{"compound": "Ba3Ge2Si2Te", "space_group": "Cm", "method": "r2SCAN+rVV10", "formation energy from the elements [eV atom⁻¹]": -0.90}